rhombohedral Fe9W2Sc (R-3m, No. 166), neutral V(Fe) (12-fold site), 36-atom cell by GGA-PBEsol → density of states within about 0.4 eV of the Fermi energy 1.267 states/eV per atom, spin polarization near the Fermi level -1.02 %, net spin magnetisation per cell 26.25 Bohr magnetons, maximum atom-resolved spin moment 1.687 Bohr magnetons
triclinic Zn2Hg3Mg2Te7 (P1, No. 1), Ga(Zn) (site 1 of 2), 1 in 4 by r²SCAN → substitutional energy 1.02 eV
β-Si3N4 (P63/m), Rh substituting for Si, 1 in 18 by GGA-PBEsol → substitutional energy 7.20 eV
Hf2TaNbO8 (Cmm2), neutral O vacancy (site 3 of 4), 24-atom cell, from the pure elements by r²SCAN (remark: doubtful) → defect formation enthalpy ΔH_f 6.30 eV
monoclinic Au2Pd16Mg9Ca9Si18 (Cm, No. 8), close pair by HSE → density of states within about 0.4 eV of the Fermi energy 0.343 states/eV per atom
SrCa5Se6 (C2/m), (010) surface, 18.9 Å film by HISS → theoretical band gap 3.02 eV
tetragonal Zn2CdMgO4 (I-4, No. 82) by HSE → theoretical widest band gap in the vicinity of the Fermi level 2.476 eV, theoretical HOMO-LUMO energy gap ΔE_HL 2.476 eV
(100)-oriented tetragonal CoRh2Sb surface, 7.9 Å film by DFT-LDA (remark: doubtful: it includes the strain energy of another functional's geometry) → surface formation energy 2.21 J/m²
(100)-oriented tetragonal GaMnNi2 surface (I4/mmm, No. 139), 5.6 Å film by WC → work function 4.28 eV
ZrV4W (F-43m), neutral V vacancy, 24-atom cell, from the pure elements by mBEEF (remark: doubtful: it includes the strain energy of another functional's geometry) → defect formation enthalpy ΔH_f 2.71 eV
monoclinic Ta2FeS6 (Cm, No. 8) by rVV10 → cell volume per atom 18.8 Å³/atom
tetragonal Au4Rh (I4/m, No. 87) by r²SCAN → cell volume per atom 16.7 Å³/atom
tetragonal Sc5YN6 (P4/mmm, No. 123), neutral Y(Sc) (site 3 of 3), 48-atom cell, from the pure elements by MACE-MPA-0 (machine-learned potential) → defect formation enthalpy ΔH_f 0.75 eV
Tb2BiO2 (I4/mmm), (101) surface, 3.7 Å film by BEEF-vdW → work function 3.61 eV
(100)-oriented tetragonal Ag3Zr4 surface (I4/mmm, No. 139), 6.7 Å film by r2SCAN+SOC (remark: doubtful: it includes the strain energy of another functional's geometry) → surface formation energy 1.74 J/m²
tetragonal Ag5MgCa (I-4m2, No. 119) by PET-OMat-S (machine-learned potential) → B_0 63 GPa
cubic RhO2 (rhodium dioxide) (Pa-3, No. 205), (110) face, 5.1 Å film by PBEsol+DMFT → maximum long-time d-shell magnetic moment in the paramagnetic phase 0.141 Bohr magnetons, largest instantaneous d-shell magnetic moment 1.445 Bohr magnetons, quasiparticle mass renormalization 1.165
orthorhombic GaScY (Pnma, No. 62) by r2SCAN+SOC → enthalpy of formation -0.56 eV/atom
(10-10)-oriented rhombohedral Mo3V3Si2 surface (R32, No. 155), 5.8 Å film by r2SCAN+D3(BJ) → work function 4.15 eV
monoclinic Al5Ag6 (Cm, No. 8), neutral V(Al) (next to 8 Ag and 4 Al), 33-atom cell by r²SCAN → density of states within about 0.4 eV of the Fermi energy 0.296 states/eV per atom
Sr3MnN3 (Cmcm), Zn substituting for Mn, 1 in 4 by r²SCAN → length of lattice vector a 8.808 Å, length of lattice vector b 10.73 Å, c-axis length 5.367 Å, ⟨d⟩ from the doped site to its 3 NNs 2.011 Å, lattice volume change on a per-atom basis 1.202 %
FeRh4ZnSnPb (I-4m2) by BEEF-vdW (remark: doubtful: it includes the strain energy of another functional's geometry) → mixing energy relative to FeRh4ZnPb2 and FeRh4ZnSn2 in the P4/mmm structure 1.952 meV/atom
hexagonal Nb5Si4 (P6_3/mcm, No. 193), neutral V(Nb) (7-fold site), 36-atom cell, Nb-rich by HSE (remark: doubtful: it includes the strain energy of another functional's geometry) → defect formation enthalpy ΔH_f 2.05 eV
Ba2MgAl7 (P-4m2) by HSE → density of states within about 0.4 eV of the Fermi energy 0.234 states/eV per atom
hexagonal TiO (titanium monoxide) (P-62m, No. 189), Lu(Ti) (3-fold site), 1 in 18 by r2SCAN+SOC → density of states within about 0.4 eV of the Fermi energy 0.136 states/eV per atom
rhombohedral BiCu2TlCl6 (R-3, No. 148), Pb(Bi), 1 in 4 by SCAN0 → theoretical widest band gap in the vicinity of the Fermi level 2.951 eV, net spin magnetisation per cell 1 Bohr magnetons, maximum atom-resolved spin moment 0.106 Bohr magnetons
tetragonal PtFe8 (I4/mmm, No. 139) by PET-OMat-S (machine-learned potential) → G_VRH 74.23 GPa, E_VRH 192.0 GPa, elastic stiffness constant C11 214.9 GPa, elastic stiffness constant C12 122.3 GPa, elastic stiffness constant C13 126.5 GPa, elastic stiffness constant C33 213.7 GPa
triclinic Cd8S4SeTe3 (P1, No. 1), neutral Se(S) (site 3 of 4), 32-atom cell by B3LYP → theoretical widest band gap in the vicinity of the Fermi level 1.326 eV, theoretical HOMO-LUMO energy gap ΔE_HL 1.326 eV
cubic AuPd7 (Fm-3m, No. 225), Co(Pd) (next to 2 Au and 10 Pd), 3.57% Co by r²SCAN → density of states within about 0.4 eV of the Fermi energy 1.194 states/eV per atom, spin polarization near the Fermi level -32.53 %, net spin magnetisation per cell 12.11 Bohr magnetons, maximum atom-resolved spin moment 2.398 Bohr magnetons
SrAgAuSiTe3Se (P1) by HSE → enthalpy of formation -0.64 eV/atom
Cu3AgGe4P4S4 (R3m) by GGA-PBEsol → enthalpy of formation -0.21 eV/atom
trigonal Al6Ga10PSe13S2 (P3m1, No. 156), middle pair by r2SCAN+D3(BJ) (remark: doubtful: the reference from which the result counts may be unsound) → pair association energy (negative favors association) -0.338 eV